First-principles data

amorphous multicomponent oxide with In, Ga and Zn cations in a mole ratio of 3:2:1, O atom (of those within 4 Å) whose 1s level changes most at an O vacancy (charge +2)
functional: DFT-r2SCAN
remark: such values missed their lab check; a learned potential made the glass; some sites aren't minima in HSE06; some sites include a lasting rearrangement of the glass
¹⁷O C_Q magnitude (mean of 36 sites): 3.92 MHz
minimum magnitude of the ¹⁷O quadrupolar coupling constant C_Q over 36 sites: 1.52 MHz
¹⁷O C_Q magnitude (max of 36 sites): 6.63 MHz
1σ spread in the magnitude of C_Q(¹⁷O) across 36 sites: 1.36 MHz
mean absolute ¹⁷O NQCC (C_Q) for the 4 sites with a first coordination shell of 2 In and 1 Ga: 4.57 MHz
mean ¹⁷O abs(C_Q), 5 sites bonded to 2 In, 1 Ga and 1 Zn: 3.07 MHz

amorphous indium gallium oxide with an atomic In:Ga ratio of 1:1, hydroxyl's O at interstitial H (charge -1; with two electrons trapped on metals)
functional: DFT-r2SCAN
remark: such values missed their lab check; a learned potential made the glass; some sites may ionize in a larger cell; some sites aren't minima in HSE06; most sites include a lasting rearrangement of the glass; most sites are probably less stable than at charge +1
¹⁷O C_Q magnitude (mean of 32 sites): 5.34 MHz
minimum magnitude of the ¹⁷O quadrupolar coupling constant C_Q over 32 sites: 3.15 MHz
¹⁷O C_Q magnitude (max of 32 sites): 6.90 MHz
1σ spread in the magnitude of C_Q(¹⁷O) across 32 sites: 1.03 MHz
mean ¹⁷O abs(C_Q), 3 sites bonded to 2 Ga: 6.07 MHz
mean absolute ¹⁷O NQCC (C_Q) for the 9 sites with a first coordination shell of 2 In and 1 Ga: 5.25 MHz

amorphous multicomponent oxide with In, Ga and Zn cations in a mole ratio of 4:1:1, hydroxyl's O at interstitial H (charge +1)
functional: LAK on r2SCAN geometries
remark: such values missed their lab check; a learned potential made the glass; some sites aren't minima in HSE06; some sites include a lasting rearrangement of the glass
mean absolute ¹⁷O NQCC (C_Q) for the 6 sites with a first coordination shell of 2 In and 1 Zn: 4.76 MHz
mean ¹⁷O abs(C_Q), 11 sites bonded to 3 In: 5.59 MHz

amorphous multicomponent oxide with In, Ga and Zn cations in a mole ratio of 5:1:3, O atom (of those within 4 Å) whose 1s level changes most at an O vacancy (charge +2)
functional: DFT-r2SCAN
remark: such values missed their lab check; a learned potential made the glass; some sites aren't minima in HSE06; some sites include a lasting rearrangement of the glass
¹⁷O C_Q magnitude (mean of 27 sites): 3.25 MHz
minimum magnitude of the ¹⁷O quadrupolar coupling constant C_Q over 27 sites: 1.44 MHz
¹⁷O C_Q magnitude (max of 27 sites): 6.07 MHz
1σ spread in the magnitude of C_Q(¹⁷O) across 27 sites: 1.42 MHz
mean absolute ¹⁷O NQCC (C_Q) for the 6 sites with a first coordination shell of 2 In and 2 Zn: 2.50 MHz
mean absolute ¹⁷O NQCC (C_Q) for the 5 sites with a first coordination shell of 3 In and 1 Zn: 2.03 MHz